Co2Rh2IrPt2 [C2/m] / DFT-r2SCAN / number of electrons in occupied 3d states per Co atom 7.6 / mean energy of the filled cobalt 3d states measured from the Fermi level -2.84 eV / number of electrons in occupied 4d states per Rh atom 8.3 / mean energy of the filled rhodium 4d states measured from the Fermi level -2.92 eV / number of electrons in occupied 5d states per Ir atom 7.9 / mean energy of the filled iridium 5d states measured from the Fermi level -3.44 eV
TaNi$_{2}$P [Pnma, orthorhombic] / DFT-r2SCAN / number of electrons in occupied 5d states per Ta atom 4.2 / mean energy of the filled tantalum 5d states measured from the Fermi level -3.69 eV / number of electrons in occupied 3d states per Ni atom 8.8 / mean energy of the filled nickel 3d states measured from the Fermi level -2.59 eV / number of electrons in occupied 3p states per P atom 3.8 / mean energy of the filled phosphorus 3p states measured from the Fermi level -6.06 eV
GdSn$_{2}$ [Cmcm, orthorhombic] / DFT-r2SCAN / number of electrons in occupied 5d states per Gd atom 2.3 / mean energy of the filled gadolinium 5d states measured from the Fermi level -2.05 eV / number of electrons in occupied 4f states per Gd atom 7.0 / mean energy of the filled gadolinium 4f states measured from the Fermi level -5.38 eV / number of electrons in occupied 5s states per Sn atom 1.4 / mean energy of the filled tin 5s states measured from the Fermi level -7.06 eV
Fe$_{2}$CoIr$_{5}$ [I4/mmm, tetragonal] / DFT-r2SCAN / number of electrons in occupied 3d states per Fe atom 6.5 / mean energy of the filled iron 3d states measured from the Fermi level -3.55 eV / number of electrons in occupied 3d states per Co atom 7.6 / mean energy of the filled cobalt 3d states measured from the Fermi level -2.61 eV / number of electrons in occupied 5d states per Ir atom 8.0 / mean energy of the filled iridium 5d states measured from the Fermi level -3.51 eV
Er$_{3}$CuGeS$_{7}$ [P6$_{3}$, hexagonal] / DFT-r2SCAN / number of electrons in occupied 5d states per Er atom 1.8 / number of electrons in occupied 3d states per Cu atom 9.7 / mean energy of the filled copper 3d states measured from the valence band edge -1.83 eV / number of electrons in occupied 4s states per Ge atom 1.2 / mean energy of the filled germanium 4s states measured from the valence band edge -10.41 eV / number of electrons in occupied 4p states per Ge atom 2.2
La3NiSn [P63/mmc] / DFT-r2SCAN / number of electrons in occupied 5s states per Sn atom 1.4 / mean energy of the filled tin 5s states measured from the Fermi level -7.10 eV / number of electrons in occupied 5p states per Sn atom 2.9 / mean energy of the filled tin 5p states measured from the Fermi level -1.82 eV
La$_{2}$MgHfO$_{6}$ [R$\bar{3}$, rhombohedral] / DFT-r2SCAN / number of electrons in occupied 2p states per O atom 5.0 / mean energy of the filled oxygen 2p states measured from the valence band edge -1.73 eV
BaMgIrSi [P4/nmm] / DFT-r2SCAN / number of electrons in occupied 5p states per Ba atom 6.0 / mean energy of the filled barium 5p states measured from the Fermi level -14.01 eV / number of electrons in occupied 5d states per Ir atom 8.2 / mean energy of the filled iridium 5d states measured from the Fermi level -3.35 eV / number of electrons in occupied 3p states per Si atom 3.2 / mean energy of the filled silicon 3p states measured from the Fermi level -3.40 eV
Mg$_{3}$AuAl$_{3}$Si$_{2}$ [P$\bar{6}$2m, hexagonal] / DFT-r2SCAN / number of electrons in occupied 5d states per Au atom 9.6 / mean energy of the filled gold 5d states measured from the Fermi level -6.50 eV / number of electrons in occupied 3p states per Al atom 2.6 / mean energy of the filled aluminum 3p states measured from the Fermi level -4.50 eV / number of electrons in occupied 3p states per Si atom 3.7 / mean energy of the filled silicon 3p states measured from the Fermi level -3.40 eV
Cs$_{3}$KTl$_{2}$Br$_{6}$ [C2/m, monoclinic] / r2SCAN+rVV10 / number of electrons in occupied 5p states per Cs atom 6.0 / mean energy of the filled cesium 5p states measured from the valence band edge -7.08 eV / number of electrons in occupied 3p states per K atom 6.0 / mean energy of the filled potassium 3p states measured from the valence band edge -12.16 eV / number of electrons in occupied 6s states per Tl atom 2.0 / mean energy of the filled thallium 6s states measured from the valence band edge -3.27 eV
Mg$_{2}$Ni$_{3}$Si$_{5}$ [Cmc2$_{1}$, orthorhombic] / DFT-r2SCAN / number of electrons in occupied 3d states per Ni atom 8.9 / mean energy of the filled nickel 3d states measured from the Fermi level -2.89 eV / number of electrons in occupied 3p states per Si atom 3.1 / mean energy of the filled silicon 3p states measured from the Fermi level -4.46 eV
Ca$_{4}$MgPd$_{3}$ [I4/mcm, tetragonal] / DFT-r2SCAN / number of electrons in occupied 4d states per Pd atom 9.7 / mean energy of the filled palladium 4d states measured from the Fermi level -2.97 eV
La$_{2}$RuAgZn [P2$_{1}$/m, monoclinic] / DFT-r2SCAN / number of electrons in occupied 4d states per Ag atom 9.8 / mean energy of the filled silver 4d states measured from the Fermi level -5.12 eV / number of electrons in occupied 3d states per Zn atom 10 / mean energy of the filled zinc 3d states measured from the Fermi level -7.27 eV
YScPtCu [Amm2, orthorhombic] / DFT-r2SCAN / number of electrons in occupied 3d states per Cu atom 9.7 / mean energy of the filled copper 3d states measured from the Fermi level -3.34 eV
Zr$_{3}$AlC$_{2}$ MAX phase / DFT-r2SCAN / number of electrons in occupied 4d states per Zr atom 2.8 / number of electrons in occupied 3p states per Al atom 2.2 / mean energy of the filled aluminum 3p states measured from the Fermi level -1.84 eV / number of electrons in occupied 2p states per C atom 3.3 / mean energy of the filled carbon 2p states measured from the Fermi level -2.92 eV
Sc$_{5}$Ir$_{2}$Ga$_{5}$ [Immm, orthorhombic] / DFT-r2SCAN / number of electrons in occupied 4p states per Ga atom 2.5 / mean energy of the filled gallium 4p states measured from the Fermi level -3.05 eV